DFT results

1. tetragonal Rh3GaSb (space group P4/nmm), compare: mixture: BEEF-vdW against the same mixture relaxed again BEEF-vdW energy relative to the mixture of competing phases 18 meV per atom
2. NpS2 (space group P-3m1): r²SCAN+rVV10 ρ 6.12 g/cc, formation energy with respect to competing phases 123 meV per atom, E_coh 5.42 eV per atom
3. monoclinic Ba3GaN3 (011) surface (space group C2/m): r2SCAN surface energy 0.52 J/m^2
4. monoclinic LiMg2Al2PTe4 (space group C2): r2SCAN shear modulus of elasticity 19 GPa, Young modulus 48 GPa
5. monoclinic Ba12Ni2Bi5Te (space group Pm): r²SCAN+rVV10 bulk elastic modulus 27 GPa
6. AsTe3 (space group P321): HSE06 calculated E_g 1.53 eV
7. monoclinic CsTa2WTeSe3S2 (space group Cm): r2SCAN magnetization M 0.00 Bohr magnetons per atom
8. WRe2N (space group P3m1): r2SCAN ρ 18.94 g/cc, E_coh 7.13 eV per atom, N(E_F) 0.441 per eV per atom
9. rhombohedral Mg2B3 (space group R-3m): r2SCAN cell volume per atom 10.7 Å^3/atom
10. orthorhombic BaAu2O4 (space group Pnma): r2SCAN shear modulus of elasticity 18 GPa, Young modulus 49 GPa
11. ilmenite zinc metastannate: r2SCAN shear modulus of elasticity 48 GPa, Young modulus 131 GPa
12. Cd2TiO4 (space group Pnma): r2SCAN calculated minimum direct band gap 2.82 eV
13. NbSiSb (space group P4/nmm): r2SCAN heat of formation -0.46 eV per atom
14. tetragonal Y4Sb3O (100) surface (space group I-42d): r2SCAN workfunction 4.40 eV
15. orthorhombic CdCoS2 (space group Pna21): r²SCAN+rVV10 bulk elastic modulus 69 GPa
16. trigonal Nb9Se16 (space group P-3m1): vdW-DF-cx magnetization M 0.00 Bohr magnetons per atom
17. orthorhombic TaWAl3Si (space group C2221): r2SCAN cell volume per atom 15.3 Å^3/atom
18. triclinic Zn11SnTe8Se4 (space group P1): DD-r²SCANH with spin-orbit coupling minimum direct energy gap less the fundamental gap with the dielectric-dependent hybrid DD-r²SCANH 0.48 eV
19. tetragonal TaNbS (space group P4/nmm): r2SCAN ρ 9.57 g/cc, formation energy with respect to competing phases 90 meV per atom, E_coh 6.47 eV per atom, N(E_F) 0.64 per eV per atom
20. orthorhombic CuMg14AlO16 (space group Pmmm): HSE06 calculated E_g 2.65 eV
21. hexagonal Ni3Ga2Al (0001) surface (space group P6/mmm), spin polarisation off: r2SCAN workfunction 4.40 eV
22. rhombohedral Ba2Mg4Mn2Rh3Pd4 (space group R-3m): r²SCAN+rVV10 heat of formation -0.50 eV per atom
23. LaPtCd2 (space group Cmcm), (010) surface: r²SCAN+rVV10 workfunction 3.04 eV
24. Ca3Zn3Te2O12 garnet: HSE06 calculated E_g 4.30 eV